| formula | symmetry | system | theory | remark | result |
|---|---|---|---|---|---|
| cadmium–iridium neutral-atom pair in isolation | - | pair potential normalized to the Coulomb repulsion of the bare nuclei, lowest electronic state obtained | scalar-relativistic r²SCAN | not checked against measurements; lacks spin-orbit coupling, which matters here | screening function χ at an internuclear separation of 1.1 Å 0.00374; screening function χ at an internuclear separation of 1.2 Å 0.00264; screening function χ at an internuclear separation of 1.3 Å 0.00185; screening function χ at an internuclear separation of 1.4 Å 0.00129; screening function χ at an internuclear separation of 1.5 Å 0.000899; screening function χ at an internuclear separation of 1.6 Å 0.000618 |
| rutile TiO2 | P42/mnm | Ga on Ti's site, charge +1, spin 1, about Cs symmetry, nucleus: O with 3 Ti at 1.92 to 2.02 Å, 2.75 Å from the atom with the most spin, mean of 4 alike | r²SCAN on HSE06 geometries | in a test radical the isotropic part was over 25% off the all-electron value | Fermi contact hyperfine coupling a_iso of ¹⁷O -2.38 MHz; ¹⁷O anisotropic HFCC A_aniso (A∥ = A_iso + 2A_aniso) -2.51 MHz |
| Ti5Si3 (pentatitanium trisilicide) | P6_3/mcm | Ru-on-Ti substitution, energetically preferred site among the inequivalent ones | r2SCAN | - | Ru site moment, m(Ru) 0.0 Bohr magnetons; relaxation volume ΔV_rel -5.6 Å^3; d_min(Ru-Ti) 2.54 angstrom; d_min(Ru-Si) 2.57 angstrom |
| the reaction CHNH* → CNH* + H* on Co(0001) | - | - | harmonic transition-state theory on r²SCAN+rVV10//rev-vdW-DF2 | the same calculation in rev-vdW-DF2 missed its lab check on barriers | lg(k_fwd/s⁻¹) at 200 °C 3.2; lg(k_fwd/s⁻¹) at 300 °C 5.0; lg(k_fwd/s⁻¹) at 400 °C 6.3; log10 of the site-normalized backward rate constant in s⁻¹ at unit coverages, 300 °C 5.2 |
| CH2CHCCH2 adsorbed on Ir(111) | - | - | rev-vdW-DF2 | - | q_ads (Bader) -0.29 e; ΔWF on adsorption, 1.03 nm² per adsorbate -0.72 eV; maximum harmonic vibrational wavenumber of the adsorbate 3038 cm⁻¹ |
| hydrogenated amorphous silicon carbide (a-SiC:H, 42 at.% H, Si40C44H60 cell) | - | reaction Si-C + H2 → Si-H + H-C of one molecule with one Si-C bond, at one 2.1 Å bond picked for a low product, with the attacked Si bonded to 4 C, and the leaving C to 4 Si at angles of 98°, 109° and 128° to the bond | r²SCAN+rVV10 | the glass is a bond-switching model; other bonds change too | transition-state ΔZPE with respect to the free molecule and the bare glass 0.15 eV |
| Si(110), with one H on each top Si atom | - | etch step (*Si)(*SiH)2SiF + H2O(g) → (*SiH)2SiF(OH) + *SiH (H2O breaking the Si-Si back bond), 1.25 nm² cell | rev-vdW-DF2//r²SCAN+rVV10 | r2SCAN+rVV10 missed its lab check on barriers; a higher saddle may lie on the way | E_a (from the adsorbed state) 1.24 eV; ΔE‡ measured from the separated reactants 1.02 eV; backward barrier 1.52 eV |
| MoO2Cl2/Si2Cl6/H2 thermal ALD of Mo3Si (dosed in that order) on Si-terminated Mo3Si(110) | - | doses: 10 Pa for 2 s then 100 Pa for 10 s then 100 Pa for 10 s, with 5 s purges | a mean-field microkinetic model on optB88-vdW//rev-vdW-DF2 (worse than guessing on published processes) | this model missed its lab check; some by-products' volatility is assumed; saturation is unsure, as dense layers rebuild the surface; self-limited growth, with solid SiO2 favoured | net growth per cycle of molybdenum at a deposition temperature of 300 °C 0.44 atoms/nm²; net growth per cycle of silicon at a deposition temperature of 300 °C 0.15 atoms/nm² |
| the aqueous cleavage of the Si-Sn bond of SiH2(OH)-SnH3 (a cluster model of SiGeSn) by water | - | 3 further explicit waters, in pure water, direct path with no adduct | ωB97M-V/C-PCM//B3LYP-D4 | this method missed its lab check; the change with temperature is unreliable | log10 k (Eyring, per bond, k in s⁻¹, 80 °C, pure water) 2.9; log10 k (Eyring, per bond, k in s⁻¹, 160 °C, pure water) 3.3 |
| reaction cyclo[C(CH(CH3)2)CHCH2C(CH3)CHCH]* → cymene* + H* on Ru(0001) | - | cymene: p-cymene | optB88-vdW//rev-vdW-DF2 | the same calculation in rev-vdW-DF2 missed its lab check | activation energy (E_a) relative to the adsorbed reactant state 0.48 eV |
| CsCl-type IrAl(110) / Si-terminated fluorite NiSi2(111) junction | - | listed from the bottom up, strained by up to 1.6%, each crystal's close-packed rows turned from the last one's by 9° | r²SCAN + Landauer transport | this method missed its lab check on sharp joins of pure metals; an idealized interface | specific resistance (resistance × area) 6.15 fΩ m²; mean probability of reflection for electrons arriving from the underlying IrAl 62.7 %; R̄ for electrons incident from the upper NiSi2 79.5 %; area-normalised Landauer conductance, G/A 0.1156 ×10¹⁵ S/m² |
| gas-phase reaction GaCl2(iPr-amd) → GaCl2 + iPr-amd | - | iPr-amd: N,N'-diisopropylacetamidinato | PBE0-D3(BJ) | - | shortest Ga-N distance to the leaving group in the reactant geometry 1.960 angstrom; longest Ga-N bond length to the leaving ligand in the reactant 1.963 angstrom; total Wiberg-Mayer bond index to the leaving ligand 1.10; QTAIM charge of the leaving ligand in the reactant -0.46 e; electronic dissociation energy to frozen fragments 456 kJ mol⁻¹ |
| interstitial hydrogen in amorphous indium gallium oxide (In:Ga = 1:1) | - | mean over samples | HSE06 (relaxed in HSE06) | a learned potential made the glass; not checked against measurements; the RPA puts such levels lower in energy; some of its traps are shallow in r2SCAN, and may ionise in a larger cell | +1/-1 transition level depth below the conduction band edge, from the global-minimum site of each charge state -0.66 eV |
| amorphous SiO2 (4.1 OH/nm²) | - | etch step (*O)2Si(OH)2 + HCl(g) → (*O)SiCl(OH)2 + *OH (HCl breaking the Si-O back bond), 1.45 nm² cell, Si site starting with 1.60, 1.63, 1.64 and 1.64 Å bonds to O | ωB97M-V//r²SCAN+rVV10 with a CCSD(T) cluster correction | r2SCAN+rVV10 missed its lab check on barriers; one patch of a glass that a learned potential made; one site of one small amorphous model; the surface is metastable, as it has a lower form | E_a from the adsorbed state 1.59 eV; energy of the TS referenced to the separated reactants 1.28 eV; barrier height for the reverse reaction 1.16 eV; effective barrier, defined as the largest rise from any state to a later state 1.59 eV |
| single Al adatom on the mixed Al/Zr-terminated (111) surface of L1_2-Al3Zr | - | unreconstructed surface | RPBE + transition-state theory with r²SCAN vibrations | the same calculation in r2SCAN missed its lab check on pure metals' adatoms | log10 of the defect diffusion coefficient in cm²/s at 300 °C -4.9; lg(δD) for surface mass transport, δD in cm³/s, T = 100 °C, stoichiometric crystal -26.2; lg(δD) for surface mass transport, δD in cm³/s, T = 300 °C, stoichiometric crystal -20.4; lg(δD) for surface mass transport, δD in cm³/s, T = 400 °C, stoichiometric crystal -18.8 |
| β-Si3N4(10-10) with 4.5 NH2 and 4.5 NH per nm² | - | recoil ejection of H from the surface, kick along the outward normal to the H atom, which has 1 H-N bond to the surface and is outermost, 1.32 nm² cell at 0 K, one trajectory after a recoil of 5.526 eV | r²SCAN molecular dynamics | - | outward normal displacement of H at t = 1.73 fs 0.53 angstrom; outward normal displacement of H at t = 4 fs 1.03 angstrom; outward normal displacement of H at t = 8.28 fs 1.52 angstrom; outward normal displacement of H at t = 15.24 fs 2.00 angstrom; outward normal displacement of H at t = 22.51 fs 2.51 angstrom; outward normal displacement of H at t = 29.81 fs 3.02 angstrom |
| the gas-phase reaction [Ca(OH)2]2 → 2 Ca(OH)2 | - | - | a collision-limit estimate on ωB97M(2)//PBE0-D3(BJ) | not checked against measurements | log10 of an upper bound on the high-pressure rate constant in s⁻¹ at 200 °C -11.0; log10 of an upper bound on the high-pressure rate constant in s⁻¹ at 300 °C -6.1; log10 of an upper bound on the high-pressure rate constant in s⁻¹ at 400 °C -2.7 |
| clean C54-TiSi2(001) | - | surface Si atom (bonded to 2 Si and 4 Ti, and to In of the adsorbate; level with the adsorbate-free surface's top heavy atom; one of 2 alike) beside reacted InMe3 (split into C2H6In (on Si and Ti) and CH3 (on Si)), surface concentration Γ = 0.64 nm⁻² | PBEsol ΔSCF on r²SCAN+rVV10 geometries | its lab check passed, but had no case like this; the thin slab distorts; the surface is metastable, as it has a lower form; other products may be lower | binding energy of the Si 2p3/2 photoemission line (zero at the Fermi level, calibrated using one measured line) 99.23 eV; binding energy offset of the silicon 2p3/2 photoemission peak from the substrate's own peak 0.08 eV |
| SiHCl3 + Si2H6 → SiH3SiCl3 + SiH4 (silylation, gas phase) | - | - | ωB97M-V//ωB97X-D3(BJ) | not checked against measurements | Δ_rH(298 K) -3.2 kJ mol⁻¹; molar Gibbs energy change on reaction at 100 °C and a pressure of 1 bar 1.0 kJ mol⁻¹; molar Gibbs energy change on reaction at 200 °C and a pressure of 1 bar 2.6 kJ mol⁻¹; molar Gibbs energy change on reaction at 300 °C and a pressure of 1 bar 4.3 kJ mol⁻¹; molar Gibbs energy change on reaction at 400 °C and a pressure of 1 bar 6.1 kJ mol⁻¹ |
| RuSi (ruthenium monosilicide) | Pm-3m | randomly placed interstitial O atoms, defect-to-lattice-site ratio 11.8:100 | r²SCAN on PBEsol geometries | many defects may have changed form on relaxing; a cell changed shape, which a film might not allow | density of states at the Fermi level 0.22 states/(eV atom) |
| monoclinic HfO2(-111) hydroxylated to 2.3 bridged and 2.3 terminal OH groups/nm² | - | C atom (in C3H8HfN; bonded to 3 H and C) of the adsorbed product of the step O-H* + (O)2Hf(NEtMe)2* → (O)3Hf(NEtMe)* + HNEtMe (earlier: Hf(NEtMe)4 binds at O-H and loses NEtMe as HNEtMe, then the grafted group loses NEtMe as HNEtMe to another O-H), surface concentration Γ = 0.76 nm⁻² | r²SCAN ΔSCF on r²SCAN+rVV10 geometries | its lab check passed, but had no case like this; the product may have lower forms | C 1s BE (vs. E_vac of the adsorbate-free surface, one-point calibration to experiment) 290.13 eV |
| amorphous InGaZnO4 | - | O atom (bonded to 1 In and 2 Ga; 2.27 Å from the defect) at an O vacancy holding one H (charge -1; as H on metal; the missing O was bonded to 3 In and 1 Ga; nearest metals Ga at 2.0 Å, Ga at 2.2 Å, In at 2.3 Å, In at 2.3 Å and In at 2.9 Å) | HSE06 on r²SCAN geometries | such values missed their lab check; a learned potential made the glass; metals trap two of the electrons, and in HSE06 such forms are almost never as stable as charge +1; includes a lasting rearrangement of the glass; the sign means little, as η is near 1 | ¹⁷O quadrupolar coupling constant C_Q 4.36 MHz |
| hydroxylated rutile SnO2(110), with 4.7 terminal OH and 4.7 bridging OH per nm², after replacing 9.3 OH per nm² by F | - | 1.29 nm^2 surface supercell | rev-vdW-DF2//r²SCAN+rVV10 | sensitive to the slab's thickness | modification-induced vacuum level shift, measured against the potential deep inside the slab 2.48 eV |
| tetragonal barium titanate | - | As-on-O substitution, at the 1b Wyckoff position with 2 Ti nearest neighbours, average distance 2.05 Å | DD-RSH-CAM | the perfect host is probably unstable at 0 K | shortest As–O bond length, q = +5 1.72 angstrom; off-center distance of the As dopant, charge state +5 0.69 angstrom; shortest As–O bond length, q = +3 1.79 angstrom; off-center distance of the As dopant, charge state +3 1.02 angstrom; shortest As–O bond length, q = +1 1.89 angstrom; off-center distance of the As dopant, charge state +1 0.13 angstrom |
| Si–H bond cleavage in Si(OH)F2-H by OH⁻ in aqueous solution | - | 3 extra explicit H2O, [etchant] = 1 M, associative alternative to the lowest pathway found | DLPNO-CCSD(T)/CBS//B3LYP-D4 plus ωB97M-V/SMD solvation | this method missed its lab check | activation free energy at 25 °C (largest rise from the reactants or any earlier minimum) 98.0 kJ mol⁻¹ |
| interstitial H atom close to the interface of amorphous HfO2 with single-layer WS2 | - | 0.4 Å into the monolayer WS2 from interface 2, bonded to 1 O at charge +1, bonded to 1 Hf at charge -1 | r²SCAN+rVV10 | one site in one model; shallow levels aren't counted | equilibrium defect charge for any Fermi-level position within the band gap of monolayer WS2 1 e |
| tetragonal ZrO2 (P42/nmc) | - | epitaxially strained to the (111) plane of the polar phase at -2% biaxial strain, in its own lowest-energy orientation | PBEsol | not checked against measurements | computed E_g 4.01 eV |
| rock-salt LuS | Fm-3m | r2SCAN structure | r2SCAN | - | mean Fermi velocity v_F 10.4 ×10⁵ m/s |
| the gas-phase ion-pair formation e⁻ + Ge(O)Me2 → Ge(O)Me⁻ + CH3⁺ + e⁻ | - | - | B2GP-PLYP-D3(BJ)//ωB97X-D3(BJ) | not checked against measurements | thermodynamic threshold (T = 0 K) 10.56 eV |
| C dangling bond (backed by three Si, a C adatom on the hollow site) near the interface of SiO2 on the polar faces of 4H-SiC (model 4) | - | 0.5 Å into the amorphous SiO2 from interface 1, the Si face, (0001), of 4H-SiC against SiO2, total charge 0, reaction: C• + H2 → C-H + H | r²SCAN+rVV10 | one path at one site in one model; the released atom ends up bonded, not free; the same calculation in HSE06 missed its lab check | IS energy referenced to the separated reactants, neutral dangling bond and gas-phase H2 -0.06 eV; transition-state energy relative to the isolated neutral dangling bond and gas-phase H2 0.37 eV; final-state energy relative to the isolated neutral dangling bond and gas-phase H2 -2.27 eV; reaction energy at infinite separation of reactants and products 0.04 eV |
| gaseous ZrCl4(NCMe) | - | name: (acetonitrile)tetrachlorozirconium | ωB97M-V//ωB97X-D3(BJ) | - | change in cation energy upon geometry optimization from the neutral structure -1.15 eV; energy change of the anion on relaxation from the neutral geometry (anion consists of weakly bound fragments) -0.61 eV |
| gaseous AlCl2(NEt2)⁻ | - | doublet, anion of: dichloro(diethylamido)aluminium | ωB97X-D3(BJ) | - | Hirshfeld charge on Al 0.13 e; partial charge per Cl atom (Hirshfeld) -0.36 e; Hirshfeld charge on the NEt2 ligand -0.41 e; Hirshfeld spin on Al 0.73; Hirshfeld spin population on each Cl atom 0.08; Hirshfeld spin population on the NEt2 ligand 0.11 |